Calculations on the (1 0 0) surface plane of orthorhombic CdHgSSe (Pmn2$_{1}$) (10.6 Å film) with BEEF-vdW (remark: doubtful: it includes the strain energy of another functional's geometry) yield a surface energy of 0.24 J/m². With SOGGA, we obtain for the (0 1 0) surface plane of orthorhombic Pd$_{2}$Ni (Immm) (9.2 Å film) (remark: doubtful: it includes the strain energy of another functional's geometry) a surface energy of 2.22 J/m². Calculations on the (100) surface of Cs2CaI4 (I4/mmm) (12.1 Å film) with GGA-PBEsol yield a surface energy of 0.11 J/m². With r2SCAN+rVV10, we obtain for the (100) surface of TaFeSi (Pnma) (9.2 Å film) (remark: doubtful: it includes the strain energy of another functional's geometry) a surface energy of 3.43 J/m². With PET-OMAD-S (machine-learned potential), we obtain for the (1 0 1) surface plane of tetragonal WPt$_{5}$Zn$_{4}$ (P4/mmm) (11.0 Å film) a surface energy of 2.08 J/m². With r²SCAN, we obtain for the (0 1 0) surface plane of orthorhombic PuNiC$_{2}$ (Amm2) (4.5 Å film) a surface energy of 1.88 J/m². With r2SCAN+rVV10, we obtain for the (11-20) surface of MnNiF6 (R-3) (4.9 Å film) (remark: doubtful: it includes the strain energy of another functional's geometry) a surface energy of 1.22 J/m². Calculations on the (0 1 0) surface plane of monoclinic In$_{2}$Ga$_{3}$N$_{3}$As$_{2}$ (Cm) (5.4 Å film) with HSE (remark: doubtful: it includes the strain energy of another functional's geometry) yield a surface energy of 0.72 J/m². Calculations on the (11$\bar{2}$0) surface plane of trigonal La$_{3}$P$_{2}$S (P$\bar{3}$m1) (10.5 Å film) with r2SCAN+SOC yield a surface energy of 1.24 J/m². With r²SCAN, we obtain for the (010) surface of SrPdNiGa5 (Imm2) (10.7 Å film) a surface energy of 1.13 J/m². With optB86b-vdW, we obtain for the (0 0 1) surface plane of orthorhombic TiCoAl (Cmcm) (4.0 Å film) (remark: doubtful: it includes the strain energy of another functional's geometry) a surface energy of 2.20 J/m². With GGA-PBEsol, we obtain for the (10-10) surface of Pd6SnSb2 (P-62m) (19.3 Å film) a surface energy of 1.18 J/m².